| compound | symmetry | system | theory | remark | result | experiment |
|---|---|---|---|---|---|---|
| ordered Hf0.25Ti0.75N | Pmmm, no. 47 | - | DFT (PBE) | - | density of electronic states g(E) within roughly 0.4 eV on either side of the Fermi level 0.389 states/eV per atom | - |
| LuScSi2O7 | C2, no. 5 | - | MACE-MPA-0 (machine-learned potential) | - | volume per atom 12.3 Å3/atom | - |
| L12 MnNi3 | - | (111) surface, 4.1 Å thick film | DFT (PBE) | - | vacuum work function 4.70 eV | - |
| La3YO6 | P3m1, no. 156 | neutral vacancy on the O sublattice (site 4 of 6), 30-atom host supercell, chemical potentials taken from the elemental phases | DFT (PBEsol) | - | energy of formation 6.53 eV | - |
| YGaAl4N6 | Cm, no. 8 | neutral N self-interstitial, 36-atom simulation cell | DFT (PBEsol) | - | maximum host-atom displacement Δr_max 0.631 Å | - |
| zinc-blende ZnS | - | neutral vacancy on the Zn sublattice, 32-atom simulation cell | RPBE | doubtful: the moment doesn't fit the electron count, so bands are partly filled on this k-mesh | total spin moment per cell 0.881 μ_B; largest on-site spin moment 0.078 μ_B | - |
| ordered Mg0.75Zn0.25SiO3 | C2, no. 5 | - | DFT (PBEsol) | doubtful | directional harmonic mean hole mass ⟨1/mh*⟩⁻¹ 4.447 m₀ | - |
| Mg3AsSb | Pmm2 | - | PET-MAD-S 1.6 (machine-learned potential) | - | Voigt–Reuss–Hill shear modulus 26.88 GPa; Hill Young's modulus EH 66.36 GPa | - |
| InBr | Cmcm | sheet, 2 layers | rev-vdW-DF2 | - | conduction band minimum below the vacuum level 3.15 eV | - |
| W | - | (111) surface, 6.4 Å thick film | optB86b-vdW | - | vacuum work function 4.32 eV | work function 4.49 eV (bcc, (111) face, mean of 11 values, field emission) |
| tetragonal zircon BiVO4 | I41/amd | (110) surface, 10.5 Å film | hybrid DFT (HSE06) | - | E_vac − E_VBM 8.69 eV | - |
| FeCoN | Pmn2_1, no. 31 | (100) surface, 7.0 Å thick film | DFT (PBE) | - | magnetic moment per atom 0.69 Bohr magnetons per atom | - |